* an O vacancy with 2 N in place of 2 O beside it near the interface of amorphous SiO2 on amorphous InGaZnO4 (model 2), 0.5 Å into the amorphous InGaZnO4 from interface 2: DFT-r2SCAN (remark: one site in one model; a metastable level in HSE06; the glass itself may hold the carrier; involves a charge at which two N have bonded as N2 or its anion; the defect moves or rebonds away from this site; a nearby site is lower; a lower state of another sort isn't counted; includes a wider rearrangement of the stack; an unsure charge correction; the same calculation in HSE06 missed its lab check) +5/+4 CTL referenced to the VBM of amorphous InGaZnO4 1.10 eV